Simulation summary

compound  symmetry  method  average LO phonon energy [meV]
alpha-molybdic anhydride  Pnma, #62  r2SCAN+rVV10 and r2SCAN  83